bond scission of adsorbed NH₃ that gives NH₂* and H* on molybdenum (111) by r2SCAN+rVV10//rev-vdW-DF2 (remark: not checked against measurements) → Δ_rE for separately adsorbed species -0.80 eV
decomposition of adsorbed CHCHO to adsorbed HCO and adsorbed CH on the W(110) surface by r2SCAN+rVV10//rev-vdW-DF2 (remark: not checked against measurements) → Δ_rE for separately adsorbed species -1.01 eV
elementary step SiHN(C(CH₃)(NCH₃))(CH₃)* → SiN(C(CH₃)(NCH₃))(CH₃)* + H* on the (0001) surface of ruthenium by RPBE//rev-vdW-DF2 (remark: not checked against measurements) → Δ_rE for separately adsorbed species -0.07 eV
amorphous Si₃N₄ film surface with NH₂ and NH site densities of 4.3 and 4.3 nm⁻², respectively, reaction EtOH → OEt* + H* (by O-H scission, opening one of the surface's Si-N bonds; EtOH = ethanol), 1.16 nm² supercell by ωB97M-V//r2SCAN+rVV10 (remark: not checked against measurements; its edge-sharing tetrahedra may be unusually reactive; one patch of a glass that a learned potential made; the slab has a lower form) → annealed-surface reaction energy, separated reactants to adsorbed products -1.06 eV